Within GAM, D019 SnTi3 (No. 194) (remark: without LO-TO splitting) is found to have a highest Γ-point phonon frequency of 286 1/cm.

Within PET-MAD-S 1.6+D3(BJ) (machine-learned potential), MgCd4Hg3Te8 (P3m1) (remark: without LO-TO splitting) is found to have a highest Γ-point phonon frequency of 271 1/cm.

Within r2SCAN meta-GGA, CdHg3ZnSe5 (Imm2) (at 2 GPa) (remark: without LO-TO splitting) is found to have a highest Γ-point phonon frequency of 210 1/cm.

Within MACE-MPA-0 (machine-learned potential), MgCd2BiClI2 (Pm) (remark: without LO-TO splitting) is found to have a highest Γ-point phonon frequency of 238 1/cm.

rhombohedral Ga3ScZn2O8 (No. 166) (fixed Zn2AlGa3O8 cell) was studied in DFT (PBEsol) (remark: without LO-TO splitting), where its highest Γ-point phonon frequency equals 718 1/cm.

Within MACE-MPA-0+D3(BJ) (machine-learned potential), trigonal Bi6Ga5In (No. 156) (remark: without LO-TO splitting) is found to have a highest Γ-point phonon frequency of 180 1/cm.

Within HISS, trigonal CuNiSb2 (No. 164) (remark: without LO-TO splitting) is found to have a highest Γ-point phonon frequency of 227 1/cm.

cubic perovskite strontium metasilicate (under 5 GPa) was studied in DFT (PBEsol) (remark: without LO-TO splitting), where its highest Γ-point phonon frequency equals 653 1/cm.

rhombohedral CdMgO2 (No. 166) was studied in DFT (PBEsol) (remark: without LO-TO splitting), where its highest Γ-point phonon frequency equals 494 1/cm.

YAP (yttrium orthoaluminate) (uniaxial [100] strain of +2.4%, laterally clamped) was studied in r2SCAN meta-GGA (remark: without LO-TO splitting), where its highest Γ-point phonon frequency equals 709 1/cm.

Within PET-OMAD-S (machine-learned potential), ScS (P63/mmc) (remark: without LO-TO splitting) is found to have a highest Γ-point phonon frequency of 309 1/cm.

trigonal Zn3HgSe2Te2 (No. 156) was studied in r2SCAN meta-GGA (remark: without LO-TO splitting), where its highest Γ-point phonon frequency equals 216 1/cm.

Ca2MgPd2 (Immm) was studied in DFT (PBEsol) (remark: without LO-TO splitting), where its highest Γ-point phonon frequency equals 289 1/cm.

rhombohedral Zn3CdMgO5 (No. 160) was studied in DFT (PBEsol) (remark: without LO-TO splitting), where its highest Γ-point phonon frequency equals 614 1/cm.

Within SevenNet-l3i5 (machine-learned potential), monoclinic AuAgBaF6 (No. 5) (+2.25% shear deformation between [001] and [010]) (remark: without LO-TO splitting) is found to have a highest Γ-point phonon frequency of 533 1/cm.

Within r2SCAN meta-GGA, trigonal B2Al4P3As3 (No. 156) (remark: without LO-TO splitting) is found to have a highest Γ-point phonon frequency of 652 1/cm.

SnZn3Se2STe (Cm) was studied in r2SCAN meta-GGA (remark: without LO-TO splitting), where its highest Γ-point phonon frequency equals 289 1/cm.

Within DFT (PBEsol), cubic yttrium oxyfluoride (No. 216) (remark: without LO-TO splitting) is found to have a highest Γ-point phonon frequency of 429 1/cm.

Within DFT (PBEsol), Ta2O5 (Cmmm) (+1% biaxial strain in the (001) plane) (remark: without LO-TO splitting) is found to have a highest Γ-point phonon frequency of 811 1/cm.

Within r²SCAN+D3(BJ), zinc-blende magnesium selenide (No. 216) (ε_biax = +3% in the (001) plane, all other strains zero) (remark: without LO-TO splitting) is found to have a highest Γ-point phonon frequency of 256 1/cm.

cubic MnFe (No. 221) was studied in r2SCAN meta-GGA (remark: doubtful; without LO-TO splitting), where its highest Γ-point phonon frequency equals 226 1/cm.

monoclinic Al3GaN3As (No. 8) (under 4 GPa) was studied in DFT (PBEsol) (remark: without LO-TO splitting), where its highest Γ-point phonon frequency equals 654 1/cm.

Si4GeSn3 (Pmm2) (at 2 GPa) was studied in HISS (remark: without LO-TO splitting), where its highest Γ-point phonon frequency equals 476 1/cm.

Within DFT (PBEsol), trigonal Tl2Al2SSe3 (No. 156) (under biaxial strain of -3% in the (0001) plane) (remark: without LO-TO splitting) is found to have a highest Γ-point phonon frequency of 404 1/cm.

Within r2SCAN meta-GGA, rhombohedral cadmium cyanamide (No. 166) (remark: without LO-TO splitting) is found to have a highest Γ-point phonon frequency of 2074 1/cm.

Within MACE-MPA-0 (machine-learned potential), Mo2Ag2Cu (I4mm) (+1.6% uniaxial strain along [001]) (remark: without LO-TO splitting) is found to have a highest Γ-point phonon frequency of 188 1/cm.

Within MACE-MPA-0+D3(BJ) (machine-learned potential), triclinic H2InI5 (No. 1) (remark: without LO-TO splitting) is found to have a highest Γ-point phonon frequency of 1844 1/cm.

Within DFT (PBEsol), Ir2CuAl4 (R-3m) (remark: without LO-TO splitting) is found to have a highest Γ-point phonon frequency of 365 1/cm.

tetragonal Mo2NbTa (No. 123) was studied in SevenNet-l3i5 (machine-learned potential) (remark: without LO-TO splitting), where its highest Γ-point phonon frequency equals 193 1/cm.

Within DFT (PBEsol), NaNiO2 (P21/c) (+3% shear strain between [100] and [010]) (remark: without LO-TO splitting) is found to have a highest Γ-point phonon frequency of 555 1/cm.

c-zirconium(IV) nitride (No. 220) (under biaxial strain of -1% in the (001) plane) was studied in HSE06 hybrid DFT (remark: without LO-TO splitting), where its highest Γ-point phonon frequency equals 695 1/cm.

Within GFN1-xTB (tight binding), AlGa5N6 (R3) (remark: without LO-TO splitting) is found to have a highest Γ-point phonon frequency of 500 1/cm.